DFT results

compound & space group & system & theory & result \\
\hline
pre-perovskite PbTiO3 & I4/m & +1% biaxial strain in the (110) plane & SevenNet-0 (machine-learned potential) & E(ε) − E(0) 1.186 meV per atom; direction-averaged in-plane stress σ_ip (positive for tension) 1.218 GPa \\
BaPbHfZrO6 & Pmmm & +2% uniaxial strain along [010] & MACE-MPA-0+D3(BJ) (machine-learned potential) & E(ε) − E(0) 3.798 meV per atom; stress along the uniaxial loading direction (positive for tension) 4.144 GPa \\
GaTlPAs & No. 25 & +2% uniaxial strain along [001], other dimensions held & DFT (LDA) & E(ε) − E(0) 2.903 meV per atom; stress along the uniaxial loading direction (positive for tension) 1.925 GPa \\
OsAl2 & I4/mmm & -1.6% biaxial strain in the (001) plane & PET-OMAD-S (machine-learned potential) & E(ε) − E(0) 7.533 meV per atom; direction-averaged in-plane stress σ_ip (positive for tension) -5.590 GPa \\
AgLi4Cl5 & No. 166 & +2% uniaxial strain along [11-20], other dimensions held & DFT (LDA) & E(ε) − E(0) 1.321 meV per atom; stress along the uniaxial loading direction (positive for tension) 1.242 GPa \\
Ir2Co & No. 164 & +3% biaxial strain in the (0001) plane, other dimensions held & PET-OMat-S (machine-learned potential) & E(ε) − E(0) 47.60 meV per atom; direction-averaged in-plane stress σ_ip (positive for tension) 17.58 GPa \\
NbLaBa2O6 & No. 12 & +1.5% biaxial strain in the (010) plane, other dimensions held & DFT-r2SCAN & E(ε) − E(0) 6.175 meV per atom; direction-averaged in-plane stress σ_ip (positive for tension) 4.271 GPa \\
Hg5Se4Te & I-4m2 & -2% uniaxial strain along [001] & DFT (LDA) & E(ε) − E(0) 0.704 meV per atom; stress along the uniaxial loading direction (positive for tension) -0.385 GPa \\
ordered AlP0.375As0.625 & No. 160 & +2% biaxial strain in the (0001) plane & PET-OMAD-S (machine-learned potential) & E(ε) − E(0) 8.472 meV per atom; direction-averaged in-plane stress σ_ip (positive for tension) 3.002 GPa \\
Hf5Co4Ni & P4/mmm & +3% biaxial strain in the (001) plane & PET-OMat-S (machine-learned potential) & E(ε) − E(0) 18.38 meV per atom; direction-averaged in-plane stress σ_ip (positive for tension) 6.114 GPa \\
tetraindium triselenide (In4Se3) & No. 58 & +3.6% biaxial strain in the (001) plane & DFT-PBEsol & E(ε) − E(0) 9.852 meV per atom; direction-averaged in-plane stress σ_ip (positive for tension) 1.512 GPa \\
γ-dimagnesium silicate & - & -0.8% uniaxial strain along [110] & DFT-PBEsol & E(ε) − E(0) 0.635 meV per atom; stress along the uniaxial loading direction (positive for tension) -2.462 GPa \\
CoRu3Si4 & Pm & +1.5% uniaxial strain along [100], other dimensions held & CHGNet 0.3.0 (machine-learned potential) & E(ε) − E(0) 1.806 meV per atom; stress along the uniaxial loading direction (positive for tension) 2.789 GPa \\
TiTaRuCo5 & Pmm2 & +1% biaxial strain in the (100) plane & MACE-MPA-0 (machine-learned potential) & E(ε) − E(0) 1.948 meV per atom; direction-averaged in-plane stress σ_ip (positive for tension) 2.474 GPa \\
AlGa4InP6 & No. 146 & +2% biaxial strain in the (0001) plane, other dimensions held & MACE-MPA-0 (machine-learned potential) & E(ε) − E(0) 10.00 meV per atom; direction-averaged in-plane stress σ_ip (positive for tension) 3.504 GPa \\
ordered Cd0.5Zn0.5S0.75Se0.25 & No. 156 & -1.5% biaxial strain in the (0001) plane & Stillinger-Weber (force field) & E(ε) − E(0) 4.687 meV per atom; direction-averaged in-plane stress σ_ip (positive for tension) -2.196 GPa \\
Tl2Ba & No. 194 & +0.5% biaxial strain in the (0001) plane & DFT (LDA) & E(ε) − E(0) 0.449 meV per atom; direction-averaged in-plane stress σ_ip (positive for tension) 0.441 GPa \\
GeSSe & - & two-dimensional crystal, +2.4% uniaxial strain in its plane, at right angles to a shortest lattice vector & CHGNet 0.3.0 (machine-learned potential) & E(ε) − E(0) 1.179 meV per atom; 2D uniaxial stress σ (positive in tension) 0.167 N/m \\
CdNi4Ce & No. 216 & +0.75% uniaxial strain along [001] & PET-OMat-S (machine-learned potential) & E(ε) − E(0) 0.270 meV per atom; stress along the uniaxial loading direction (positive for tension) 0.782 GPa \\
Mg3ZnO4 & Pm-3m & -0.5% uniaxial strain along [110] & rigid-ion Morse (force field) & E(ε) − E(0) 0.193 meV per atom; stress along the uniaxial loading direction (positive for tension) -1.326 GPa \\
ordered Ta0.5Nb0.5N & No. 187 & +3% biaxial strain in the (0001) plane, other dimensions held & PET-MAD-S 1.6 (machine-learned potential) & E(ε) − E(0) 37.32 meV per atom; direction-averaged in-plane stress σ_ip (positive for tension) 18.21 GPa \\
corundum-type gallium sesquioxide & - & +2.4% uniaxial strain along [0001], other dimensions held & MACE-MPA-0 (machine-learned potential) & E(ε) − E(0) 5.233 meV per atom; stress along the uniaxial loading direction (positive for tension) 6.936 GPa \\
MoTiN2 & No. 12 & -0.8% biaxial strain in the (100) plane & PET-MAD-S 1.6 (machine-learned potential) & E(ε) − E(0) 2.165 meV per atom; direction-averaged in-plane stress σ_ip (positive for tension) -4.331 GPa \\
TiSiC2 & P3m1 & -3% uniaxial strain along [0001], other dimensions held & DFT-PBE & E(ε) − E(0) 11.92 meV per atom; stress along the uniaxial loading direction (positive for tension) -10.87 GPa \\